Calculations on a surface W atom (bonded to 10 W, and to Cl of the adsorbate; level with the adsorbate-free surface's top heavy atom; one of 7 alike) beside reacted WCl6 (split into Cl4W (on W) and 2 × Cl (on W)) on bare W(110) (coverage 0.88 per nm²) with RPBE ΔSCF on r2SCAN+rVV10 geometries (remark: its lab check passed, but had no case like this; other products may be lower) yield a core-level W 4f7/2 binding energy (from the Fermi level, calibrated to one measured line) of 31.25 eV and a core-level W 4f7/2 binding-energy shift (relative to the substrate's own line) of -0.14 eV.